{"formula": "gas-phase dissociation Si(nPr)F2 → Si(nPr)F + F", "xc": "CCSD(T)//ωB97X-D3(BJ)", "remark": "not checked against measurements", "energy required to break the bond at T = 0 K [eV]": 5.18}
{"formula": "anatase TiO2", "sg": "I4_1/amd", "case": "interstitial gallium (Ga_i), minimum-energy geometry along the jump path", "xc": "GGA-PBEsol", "remark": "not checked against measurements", "lowest principal elastic dipole moment at charge +3 and EF = Ev (positive sign: defect expands the lattice) [eV]": 11.2, "intermediate principal value of the elastic dipole tensor (positive = expansive) for charge state +3, Fermi level at the VBM [eV]": 16.1, "highest principal component of the elastic dipole tensor, P_max (charge state +3, Fermi level at the valence band maximum, positive for expansion of the host) [eV]": 20.4}
{"formula": "neutral Xe atom interacting with a neutral Tl atom in vacuum", "case": "zero of energy at infinitely separated atoms, lowest electronic state obtained", "xc": "scalar-relativistic LDA", "remark": "not checked against measurements; lacks spin-orbit coupling, which matters here", "two-body interaction energy at 2 Å separation [eV]": 8.574, "two-body interaction energy at 2.2 Å separation [eV]": 4.189, "two-body interaction energy at 2.4 Å separation [eV]": 1.939, "two-body interaction energy at 2.6 Å separation [eV]": 0.788, "two-body interaction energy at 2.8 Å separation [eV]": 0.218, "two-body interaction energy at 3 Å separation [eV]": -0.044}
{"formula": "amorphous TiSi2O6", "case": "reaction Ti-O + H2O → Ti-OH + H-O of one molecule with one Ti-O bond, at one 2.18 Å bond picked for a low transition state and for a low product, with the attacked Ti bonded to 6 O, and the leaving O to 3 Ti at angles of 92° and 98° to the bond, at the transition state", "xc": "r²SCAN+rVV10", "remark": "a learned potential made the glass; other bonds change too", "q_Bader(attacked Ti) [e]": 2.33, "QTAIM charge of the leaving O atom [e]": -1.17, "Bader charge of the oxygen from the molecule [e]": -1.30, "Bader charge on the transferred H atom [e]": 0.63}
{"formula": "N_O in amorphous Ga-Zn oxide (Ga:Zn = 5:1)", "case": "site: O, original bonds: O–Ga 1.81 Å, O–Ga 1.84 Å, O–Zn 2.08 Å", "xc": "r²SCAN", "remark": "a learned potential made the glass; not checked against measurements, and a related check on crystals missed; a single hole may be bound too weakly; one site in one model", "defect correlation energy U_eff [eV]": 0.67}
{"formula": "Rh(CF3C(O)CC(CF3)O)(CO)2* → Rh(CO)2* + CF3C(O)CC(CF3)O* on Rh(111)", "xc": "optB88-vdW//rev-vdW-DF2", "remark": "the same calculation in rev-vdW-DF2 missed its lab check; the barrier may be far too high, as the path may not begin at the reactant's lowest pose", "transition-state energy relative to the adsorbed reactant [eV]": 0.67}
{"formula": "Ta2O5 with an amorphous structure", "case": "reaction Ta-O + H2O → Ta-OH + H-O of one molecule with one Ta-O bond, one representative bond, d(Ta–O) = 2.05 Å, forming ∠Ta–O–Ta = 108° and 124°, attacked Ta bound to 6 O, leaving O to 3 Ta", "xc": "PBE0-D3(BJ) on r²SCAN+rVV10 geometries", "remark": "the same calculation in r2SCAN+rVV10 missed its lab check on reaction energies; a learned potential made the glass; other bonds change too; the search is unsure in glasses with a metal; the attacked bond doesn't fully break", "reaction energy relative to the gas-phase molecule and the pristine glass (negative = exothermic) [eV]": 0.09}
{"formula": "stack of MoS2, MoS2 and WS2 (bottom to top) in AbA BaB CbC stacking", "case": "site order bottom to top, uppercase = anion, coherently strained layers", "xc": "r²SCAN+rVV10", "remark": "not checked against measurements", "interlayer distance between the facing atomic planes of layers 1 and 2 from the bottom [Å]": 3.120, "interlayer distance between the facing atomic planes of layers 2 and 3 from the bottom [Å]": 3.113}
{"formula": "quartz (SiO2)", "sg": "P3_221", "case": "magnesium–vacancy complex (Mg_Si–Vac_O), charge -2, atom: O with 1 Si at 1.55 Å and 1 Mg at 1.90 Å, 1.9 Å from the defect", "xc": "HSE06 ΔSCF on r²SCAN geometries", "remark": "such values missed their lab check", "change in oxygen 1s binding energy from its perfect-crystal value [eV]": -4.39}
{"formula": "amorphous multicomponent oxide with In, Ga and Zn cations in a mole ratio of 3:1:2", "case": "O atom (bonded to 2 In, 1 Ga and 1 Zn; 4.00 Å from the defect) at interstitial H (charge +1; as a hydroxyl; nearest metals In at 2.6 Å, In at 2.7 Å, In at 2.7 Å, Zn at 2.9 Å and Ga at 3.0 Å)", "xc": "HSE06 on r²SCAN geometries", "remark": "such values missed their lab check; a learned potential made the glass; the structure isn't a minimum in HSE06", "electric quadrupole coupling constant C_Q of the O-17 nucleus [MHz]": -2.16}
{"formula": "indium gallium oxide (amorphous, 1 In per 2 Ga)", "case": "Ga atom (bonded to 5 O; 3.79 Å from the defect) at an O vacancy holding two H (charge 0; as two H on metals; the missing O was bonded to 4 Ga; nearest metals Ga at 1.6 Å, Ga at 2.1 Å, Ga at 2.3 Å, Ga at 2.3 Å and Ga at 3.2 Å)", "xc": "LAK on r²SCAN geometries", "remark": "such values missed their lab check; a learned potential made the glass", "⁷¹Ga NMR quadrupolar coupling parameter C_Q [MHz]": -14.6}
{"formula": "(2,4-dimethylpentadienyl)(ethylcyclopentadienyl)ruthenium adsorbed on amorphous Si3N4 with 4.3 NH2 and 4.3 NH per nm²", "case": "undissociated, 0.86 molecules/nm²", "xc": "r²SCAN+rVV10", "remark": "one small patch, and a learned potential made the glass; the surface is metastable, as it has a lower form", "minimum nonbonded Ru(ads)···H(surf) distance [Å]": 2.87, "largest Δr(Ru–C) upon adsorption [Å]": -0.032, "largest Δd(C-C) on adsorption [Å]": 0.010}
{"formula": "amorphous multicomponent oxide with In, Ga and Zn cations in a mole ratio of 1:3:2", "case": "In atom (bonded to 6 O at 2.05 to 2.39 Å), pristine, quenched model 2", "xc": "r²SCAN with semicore states", "remark": "such values missed their lab check, which had only other elements; a learned potential made the glass", "¹¹⁵In nuclear quadrupole coupling constant (C_Q) [MHz]": -315}
{"formula": "InGaZnO4 with an amorphous structure", "case": "reaction Ga-O + H2 → Ga-H + H-O of one molecule with one Ga-O bond, single representative site, bond length 2.01 Å, nearest neighbors 5 O for the attacked Ga and 2 Ga and 2 Zn for the leaving O, whose other bonds lie at 89°, 106° and 126° to the breaking bond", "xc": "rev-vdW-DF2 on r²SCAN+rVV10 geometries", "remark": "not checked against measurements; a learned potential made the glass; other bonds change too; the search is unsure in glasses with a metal", "insertion energy of the intact molecule from the gas phase to a site beside the bond in the empty glass [eV]": 1.86}
{"formula": "second transition state in the aqueous cleavage of the Si-N bond of SiF3-NHSiH3 (a cluster model of silicon nitride) by water (helped by H2PO4⁻)", "case": "3 further explicit waters, etchant at 1 mol/L, associative path; at this point: H transfer", "xc": "B3LYP-D4/C-PCM", "Si–N_LG distance (LG: leaving group) [Å]": 1.797, "imag. freq. (abs. value) [1/cm]": 986}
{"formula": "Si substituting for Co at the coincidence interface of Si-terminated CoSi2(111) with N-terminated WC-type TaN(0001)", "case": "single antisite per 0.86 nm², domain-matched 7:12 in surface cells, rotated 10.9°, residual strain of -2.2% and -2.2% in the TaN", "xc": "r²SCAN", "remark": "not checked against measurements; an idealized interface, with no sites tried inside the TaN; a lower structure may exist; the clean interface may be only metastable; the conductor would break within itself first; the fracture surfaces are metastable", "fracture-surface segregation energy of an antisite atom in CoSi2, from a bulk substitutional site to the CoSi2 fracture surface, negative if bound [eV]": -1.47}
{"formula": "cubic Ag2ScAl", "sg": "Fm-3m", "case": "monocrystalline with (001) top facet, current flow in the plane of that facet and normal to [110], zero surface specularity", "xc": "r²SCAN + a Boltzmann size-effect model", "remark": "not checked against measurements; its bulk resistivity comes from a calculation that missed its lab check", "square-wire resistivity at 295 K and 5 nm linewidth [uOhm cm]": 49.8, "square-wire resistivity at 295 K and 10 nm linewidth [uOhm cm]": 32.7, "square-wire resistivity at 295 K and 20 nm linewidth [uOhm cm]": 24.4}
{"formula": "polar orthorhombic Pca2₁ ZrO2 with a proton bound to O at the 180° domain wall on (100)", "case": "with the tetragonal pattern reversed and the polar layers in register, charge +1, defect at (0.25, 0.75, 0.25) of the non-polar parent's cell, 3-fold O site, one defect per 51 Å² of wall, wall moving with oxygen crossing the cation plane", "xc": "HSE06 on r²SCAN+rVV10 geometries", "remark": "not checked against measurements; uncorrected for its images' field, which can attract the wall", "energy barrier for the DW to step through the point defect, easy direction of motion [eV]": 0.000, "activation energy for the domain wall to step through the defect (harder direction) [eV]": 0.185, "Ea for domain-wall motion past the defect (overall, easy direction) [eV]": 0.429, "highest overall energy barrier for domain-wall motion past the defect in the harder direction [eV]": 0.433}
{"formula": "Co(CH2CHCH2) adsorbed on Co/Si-terminated CoSi(100) precovered with 8.5 SiCl per nm²", "case": "1.17 nm² cell", "xc": "rev-vdW-DF2", "remark": "the search may have missed a lower arrangement of the layer", "net charge of the adsorbed species by Bader analysis [e]": -0.97, "change in surface work function after adsorption [eV]": -0.26, "top harmonic vibrational frequency of the adsorbed species [1/cm]": 3135}
{"formula": "single-layer MoS2 with 8.6 adsorbed Cl atoms per nm²", "case": "removal of one surface atom as SCl2(g), surface area of 1.40 nm² per cell", "xc": "rev-vdW-DF2//r²SCAN+rVV10", "remark": "not checked against measurements; a rebuilt layer, which a real surface needn't reach; an upper bound; its electronic state is in doubt", "lowest removal energy found among the sites, with any ligands supplied by the surface [eV]": 2.13}
{"formula": "shorted KNbO3-based FeCAP (P4mm phase, (001) orientation) with V(001) electrodes", "case": "thickness 17 cation planes, terminated by NbO2, body-centered cubic vanadium strained to match the ferroelectric, abrupt junctions, single-domain state", "xc": "RPBE on r²SCAN+rVV10 geometries", "remark": "not checked against measurements; the electrode is strained by up to 5.8%; sensitive to spin; carriers spilled into the film in r2SCAN+rVV10, so barriers and fields reflect a pinned band edge, not the interface", "out-of-plane electric field Ez inside the film (negative if antiparallel to P) [MV/cm]": -2.2}
{"formula": "amorphous Al2O3 with 7.2 OH groups/nm²", "case": "C atom (bonded to 2 N, and to Al of the surface) of intact adsorbed 1,3-dimethylimidazol-2-ylidene, areal coverage of 0.90 per square nanometer", "xc": "PBEsol ΔSCF on r²SCAN+rVV10 geometries", "remark": "one small patch, and a learned potential made the glass; the surface is metastable, as it has a lower form", "C 1s binding energy (referenced to the vacuum level of the adsorbate-free surface, calibrated to one measured line) [eV]": 291.36}
{"formula": "the gas-phase dissociation PO(OH)2⁺ → PO(OH)⁺ + OH", "xc": "ωB97M-V//ωB97X-D3(BJ)", "remark": "not checked against measurements", "E_diss at 0 K [eV]": 5.21}
{"formula": "F loss from adsorbed MoNF2 to give MoNF* and F* on β-Mo2N(001) with Mo/N termination", "xc": "RPBE//rev-vdW-DF2", "transition-state energy relative to the adsorbed reactant [eV]": 0.55}
{"formula": "W(110) with one W atom 2.2 Å below the surface replaced by Mn", "xc": "rev-vdW-DF2", "remark": "this method missed its lab check on pure metals", "energy of substituting a free manganese atom for tungsten, with the removed atom going to solid tungsten [eV]": -3.38, "impurity segregation energy, E(this site) − E(same site type 4.4 Å deep) [eV]": -0.08}
{"formula": "TiN(111)/orthorhombic Hf0.5Zr0.5O2/TiN(111) stack", "case": "O atom (bonded to 2 Ti at 2.12 to 2.32 Å and 2 Zr at 2.13 to 2.17 Å; 2.9 Å from the defect's centre; 1.6 Å into the orthorhombic Hf0.5Zr0.5O2 from the electrode's outer plane that the polarization points towards) at Al on Ti's site (in the electrode's outer plane that the polarization points towards) in a stack", "xc": "r²SCAN ΔSCF", "remark": "atoms' shifts narrowly missed their lab check; one small model of the interface; includes a wider rearrangement of the stack; atoms move off their sites; the stack's own moments are left out", "XPS binding-energy shift of O 1s from the same atom's defect-free value [eV]": -0.35}
{"formula": "asymmetric 48.2° grain boundary (5 -7 1)/(-1 -1 1) (Σ15) in fcc Al", "xc": "RPBE", "remark": "not checked against measurements; sensitive to the k-points", "GB energy [J m⁻²]": 0.45}
{"formula": "bare copper(111)", "case": "reaction Hf(NMe2)4 → C8H23HfN4* + H* (by C-H scission; Hf(NMe2)4 = tetrakis(dimethylamido)hafnium) at a full inhibitor layer of butylamine (bound by BuNH2 → C4H10N* + ½ H2; 6.1 per nm²), less one molecule per cell,, A = 1.48 nm² per cell", "xc": "r²SCAN+rVV10", "transition-state C–H distance (reacting atoms) [Å]": 2.19, "transition-state H–Cu distance (reacting atoms) [Å]": 1.62, "transition-state C–Cu distance (reacting atoms) [Å]": 3.77}
{"formula": "(0001) face of bare ruthenium", "case": "ordered monolayer of the amine C12H27N (R-NH2 → RNH2*, R = dodecyl), 1-molecule cell, 3.97 molecules/nm²", "xc": "optB88-vdW on rev-vdW-DF2 geometries", "remark": "not checked against measurements; noisy by about 0.05 eV", "WF of the uncoated surface [eV]": 5.32}
{"formula": "a free-standing (001) film of 4 cation layers cut from tetragonal (P42/nmc) Hf0.5Zr0.5O2", "case": "indexed on a 3.6 × 3.6 × 5.2 Å cell, Hf and Zr in alternate planes, in-plane lattice relaxed, with areas as cut, bare", "xc": "r²SCAN+rVV10", "remark": "not checked against measurements; the film left that phase as it relaxed, and what it became depends on the search; the k-mesh can miss a band edge", "VBM depth below the mean vacuum level of the two faces [eV]": 8.47, "electron affinity E_vac − EC (avg. of both sides) [eV]": 3.88, "calculated band gap (counting any surface states) [eV]": 4.59}
{"formula": "*HCO → *CO + *H over Ir(111)", "xc": "harmonic transition-state theory on rev-vdW-DF2", "remark": "this method missed its lab check on barriers", "log10 k_fwd (s⁻¹) at 200 °C": 8.8, "log10 k_fwd (s⁻¹) at 300 °C": 9.6, "log10 k_fwd (s⁻¹) at 400 °C": 10.2, "log10 kb (s⁻¹ per site, unit coverages) at 300 °C": -1.5}
{"formula": "CHC-covered N/Ti-terminated TiN(100)", "case": "in-plane cell area 1.07 nm²", "xc": "r²SCAN+rVV10//rev-vdW-DF2", "remark": "not checked against measurements", "mean energy of formation per adsorbate from CH4(g) and H2(g) at 0.9 per nm² [eV]": 4.27, "mean energy of formation per adsorbate from CH4(g) and H2(g) at 3.7 per nm² [eV]": 4.42}